| formula | symmetry | theory | remark | net magnetic moment [μB per atom] |
|---|---|---|---|---|
| NbHS2 | P63/mmc | r2SCAN+rVV10 | - | 0.00 |
| TlMgAlF6 | F-43m | r²SCAN | - | 0.00 |
| Er3Cu4Sn4 | Immm | GGA-PBE | 4f moments left out | 0.00 |
| SrSiB2O6 | Cc | GGA-PBE | - | 0.00 |